Computed values

When orthorhombic Au5Si [Amm2, No. 38] is calculated with PBEsol, the heat of formation is 0.06 eV/atom.

When orthorhombic ordered In0.5Al3.5NP3 [Pmm2, No. 25] is calculated with PET-OMAD-S (machine-learned potential), the elastic Debye temperature θD is 493.8 K.

When tetragonal CeIrCoSi2 [I-4m2, No. 119] is calculated with r2SCAN, the heat of formation is -0.91 eV/atom.

When Ga4BN4As [R3m] (at 2 GPa) is calculated with rev-vdW-DF2, the volume per atom is 12.4 A^3/atom.